Simulation summary

Task: estimate the r2SCAN+U result for Sc7W3O20 (Cmmm).
Answer: net moment 0.00 μB per atom

Task: estimate the r2SCAN result for V8GeSi8As7 (#99).
Answer: net moment 0.00 μB per atom

Q: What does r2SCAN give for tin niobate (#143)?
A: The net moment is 0.00 μB per atom.

Task: estimate the r2SCAN result for La3Pd4Se (P4/mmm).
Answer: net moment 0.00 μB per atom